Compound & Symmetry & System & experiment & Functional & Remark & Result \\
\hline
CdI2-type MgI2 & P-3m1 & +2.4% biaxial strain in the (0001) plane & - & GW (G0W0@PBE) & - & calculated band gap 4.86 eV \\
monoclinic Zr3VS2Se6 & Pm, No. 6 & - & - & DFT (PBE) & - & magnetic moment 0.09 μB/atom \\
orthorhombic cobalt nickel silicide Co3NiSi8 & Cmmm, No. 65 & +1% equibiaxial strain in (001), other strain components zero & - & DFT-LDA & - & density of states within about 0.4 eV of the Fermi level 0.272 states/eV per atom; energy relative to the unstrained cell 3.305 meV/atom; mean in-plane stress, positive in tension 4.342 GPa \\
tetragonal Pt-Cu compound Pt2Cu & I4/mmm, No. 139 & - & - & DFT (PBE) & - & density 17.39 g/cm³; mean distance to the nearest neighbour 2.670 Å; lattice constant a 2.762 Å; lattice constant c 11.36 Å; mean distance from the Pt site to its 12 nearest neighbours 2.752 Å \\
SnReS3Se & P3m1 & at 1.5 GPa & - & DFT (PBE) & - & magnetic moment 0.15 μB/atom \\
Pb2BiTaO6 & Amm2 & +3.38% shear strain between [001] and [100] & - & HSE06 hybrid DFT & - & calculated band gap 2.61 eV \\
trigonal ordered Mg0.5Cd0.5SnO2 & P3m1, No. 156 & same cell size and shape as MgCdZn2O4 & - & PBEsol+D3(BJ) & - & calculated band gap 0.00 eV \\
rhombohedral ordered Si0.5Ge0.25Sn0.25 & R3m, No. 160 & +1.6% [1-100] uniaxial strain & - & DFT (PBEsol) & - & lowest optical phonon at the zone centre (negative if imaginary) 58.04 cm⁻¹ \\
tetragonal ordered YAl2.5Ga0.5N4 & P4/mmm, No. 123 & same cell size and shape as Y2Sc5GaN8 & - & DFT (PBEsol) & - & electron effective mass 0.12 m_e \\
niobium tungsten tantalum sulfide NbWTaS6 & - & nanosheet & - & DFT-LDA & - & density of states within about 0.2 eV of the Fermi level 0.333 states/eV per atom \\
monoclinic cadmium indium telluride & C2, No. 5 & - & CdIn2Te4 (I-4): band gap 1.15 eV (293 K, indirect, unpolarized, optical absorption) & HSE06@PBE & - & calculated band gap 1.53 eV \\
orthorhombic tungsten chromium oxide W2CrO9 & Cmmm, No. 65 & - & - & SevenNet-0 (machine-learned potential) & - & volume 15.0 Å³/atom \\
Ba3Ge2 & P43212 & - & - & PBE+D3 & doubtful: it includes the strain energy of another functional's geometry & formation energy -0.65 eV/atom \\
tetragonal ordered In0.125Al0.875N & P4/mmm, No. 123 & - & - & DFT (PBEsol) & - & volume 9.0 Å³/atom \\
indium monosulfide & - & nanosheet & - & SCAN & - & electron affinity 4.49 eV \\
tetragonal La-Al-Pb compound LaAlPb & I41md, No. 109 & - & - & PET-MAD-S 1.6 (machine-learned potential) & - & lowest optical phonon at the zone centre (negative if imaginary) -75.75 cm⁻¹ \\
rhombohedral Nb-Mn compound NbMn & R-3m, No. 166 & shear strain of +3% between the [1-100] and [0001] directions & - & DFT-LDA & - & density of states within about 0.2 eV of the Fermi level 0.948 states/eV per atom; mean Fermi velocity 4.730 10⁵ m/s; energy relative to the unstrained cell 0.609 meV/atom; shear stress 0.468 GPa \\
tetragonal cadmium calcium nitride Cd2CaN2 & I4/mmm, No. 139 & - & - & DFT (PBEsol) & - & volume 16.0 Å³/atom \\
trigonal scandium aluminum oxide ScAl3O6 & P-3m1, No. 164 & - & - & DFT (PBE) & - & mean electronic relative permittivity 3.624; long-wavelength refractive index (mean over directions) 1.904; birefringence (extraordinary less ordinary index) -0.076 \\
tetragonal lead cadmium hydride PbCdH4 & P4/mmm, No. 123 & - & - & DFT (PBEsol) & - & volume 12.3 Å³/atom \\
monoclinic tantalum nickel silicide Ta3NiSi4 & Pm, No. 6 & - & - & PET-OMat-S (machine-learned potential) & - & shear modulus (Hill average) 65.10 GPa; Young's modulus (Hill average) 173.9 GPa; Poisson's ratio (Hill average) 0.335; longitudinal speed of sound in a polycrystal 5.109 km/s; transverse speed of sound in a polycrystal 2.543 km/s; elastic Debye temperature 346.6 K \\
monoclinic In4SiO8 & C2/m, No. 12 & - & - & MACE-MPA-0 (machine-learned potential) & - & bulk modulus 97 GPa \\
spinel V2LiO4 & - & -3% [001] uniaxial strain & - & DFT-LDA & - & magnetic moment 0.31 μB/atom \\
SnSSe & - & nanosheet, biaxial in-plane strain ε = +1.2% & - & SCAN & - & calculated smallest direct gap 1.697 eV \\
In2Ga3AlAs6 & Cm & -2% uniaxial strain along [100] & - & PET-OMat-S (machine-learned potential) & - & volume 25.4 Å³/atom \\
orthorhombic Nb4CN3 & Cmmm, No. 65 & - & - & MACE-MPA-0 (machine-learned potential) & without LO-TO splitting & highest zone-center phonon 565 cm-1 \\
2H-copper gallium oxide & - & +3% isotropic strain within the (0001) plane & - & WC & - & energy relative to the unstrained cell 14.67 meV/atom \\
monoclinic ordered Ge0.625Si0.375 & Cm, No. 8 & +3% isotropic strain within the (001) plane & - & Tersoff (force field) & - & volume 22.5 Å³/atom \\
niggliite (SnPt) & - & - & - & LDA+SOC & - & density of states at the Fermi level 0.369 states/eV per atom; mean Fermi velocity 9.688 10⁵ m/s \\
HfTiSn2S8 & C2/m & +1.5% shear strain between [100] and [010] & - & MACE-MPA-0+D3(BJ) (machine-learned potential) & - & energy relative to the unstrained cell 0.458 meV/atom; shear stress 0.445 GPa \\
CsCl-type cesium bromide & - & - & band gap 7.3 eV (CsCl type, mostly low-temperature values) & HSE06@PBE & - & calculated band gap 5.76 eV \\
PtSe2 & - & sheet, +3% biaxial strain in its plane & - & DFT (PBE) & - & lowest optical phonon at the zone centre (negative if imaginary) 162.2 cm⁻¹ \\